Simulation summary

Task: estimate the r2SCANh result for monoclinic Mg2Si2AsP3 (C2).
Answer: high-frequency dielectric constant 7.60, minimum optical phonon frequency at q = 0 116 cm-1 and highest zone-centre vibrational frequency including the LO shift 517 cm-1